crystal  symmetry  case  method  remark  result
Hf4MnCu intermetallic  P4/mmm  [100] axis strained by +1%, remaining dimensions unchanged  GGA-PBEsol  -  spin polarization P close to the Fermi level -20.93 %; tension-positive uniaxial stress 2.156 GPa
C3H5NTe2  P-1  -  rVV10  doubtful  orientationally averaged effective hole mass (harmonic average) 2.162 m_e